First-principles data

formula & space group & theory & remark & result \\
\hline
BaLaCuTe3 & Pnma & Boltzmann equation in r²SCAN+rVV10 & - & share of the lattice thermal conductivity that is tunnelling between modes in r2SCAN with dispersion forces at 300 K 15.21 %; ratio of the best direction's lattice thermal conductivity to the worst's at 300 K by the Boltzmann equation in r2SCAN 2.32; lattice thermal conductivity in its worst direction at 300 K by the Boltzmann equation in r2SCAN 0.76 W/(m K); mean width of the phonons, as a share of their frequency, in r2SCAN with dispersion forces at 300 K 3.1 %; mean lattice thermal conductivity at 300 K by the Boltzmann equation in r2SCAN 1.16 W/(m K) \\
CdIn2GeSb4 & I-42m & r²SCAN+rVV10 & without scattering by electrons & lattice thermal conductivity along a at 300 K by the Boltzmann equation in r2SCAN 6.78 W/(m K); lattice thermal conductivity along b at 300 K by the Boltzmann equation in r2SCAN 6.78 W/(m K); lattice thermal conductivity along c at 300 K by the Boltzmann equation in r2SCAN 6.65 W/(m K); mean lattice thermal conductivity with one isotope of each element at 300 K by the Boltzmann equation in r2SCAN 6.78 W/(m K); lattice thermal conductivity in its best direction at 300 K by the Boltzmann equation in r2SCAN 6.78 W/(m K) \\
Y10Ge3Si3 & P-62m & r2SCAN meta-GGA & - & shear modulus 56 GPa; Young's modulus 135 GPa \\
Zn2TeO5 & P2_1 & HSE06 hybrid DFT & - & calculated least direct gap 2.93 eV \\
Na2SeO4 & P21/c & G₀W₀@r²SCAN, before the exciton & - & calculated band gap by G0W0, before the exciton 4.66 eV \\
Rb3FeO3 & C2/m & r²SCAN+U & - & net magnetic moment 0.0 μB/atom \\
Mg2GaCr3S8 & R-3m & r2SCAN meta-GGA & - & density 3.31 g/cm³; energy above competing phases 28 meV/atom; cohesive energy 4.06 eV/atom \\
AgZn2GaSe4 & I-42m & Boltzmann equation in r²SCAN+rVV10 & - & share of the lattice thermal conductivity that is tunnelling between modes at 300 K by the Boltzmann equation in r2SCAN 4.16 %; ratio of the lattice thermal conductivity in r2SCAN with dispersion forces at 300 K in the best direction to that in the worst 1.1; lattice thermal conductivity in r2SCAN with dispersion forces at 300 K in the worst direction 2.86 W/(m K); mean width of the phonons, as a share of their frequency, in r2SCAN with dispersion forces at 300 K 2.3 %; mean lattice thermal conductivity at 300 K by the Boltzmann equation in r2SCAN 3.05 W/(m K) \\